First-principles data

nitrided SiO2 on the polar faces of 4H-SiC, C atom (bonded to 1 H at 1.09 Å and 3 Si at 1.99 to 2.02 Å; 2.9 Å from the defect's centre; 0.9 Å into the amorphous SiO2 from the interface at the Si face (0001) of 4H-SiC) at interstitial H (charge -1; 0.7 Å into the amorphous SiO2 from the interface at the Si face (0001) of 4H-SiC) in a stack by hybrid DFT (HSE06) (remark: one small model of the interface) -> q_IAO(C) in the ground state -0.87 e